Computed values

interstitial H in amorphous In-Si-O with an In/Si atomic ratio of 5/1, mean across samples / DD-PBE0 + transition-state theory with r2SCAN prefactors (remark: a learned potential made the glass; the activation energy is too high, to judge by measurements on In-Ga-Zn oxides) / Ea of defect diffusion in charge state +1, 100–400 °C: 1.32 eV
substitutional N on the O site near the amorphous Al₂O₃/bixbyite In₂O₃(001) interface, in bixbyite In₂O₃, 7.2 Å from interface 1 / TASK (remark: one site in one model; one charge is only metastable; the defect moves or rebonds away from this site; an unsure charge correction; the same calculation in HSE06 missed its lab check) / +5/+4 thermodynamic transition level with respect to the VBM of bixbyite In₂O₃: -0.01 eV